DFT results

Compound & Symmetry & Functional & Remark & Result \\
\hline
AuInPd intermetallic & F$\bar{4}$3m & rSCAN & - & mean atomic volume 20.8 Å³/atom \\
Ga$_2$AsN & Cm & PBEsol & - & maximum phonon frequency at Γ (simulation cell) 586.8 cm-1; mixing enthalpy with respect to P63mc GaN and P63mc GaAs 174.6 meV per atom \\
manganese aluminum germanide Mn$_2$AlGe & I4mm & LDA & - & mean atomic volume 12.7 Å³/atom \\
titanium sulfide TiS & I4$_1$md & HSE06 & without LO-TO splitting & highest optical phonon frequency at Γ 399 cm-1 \\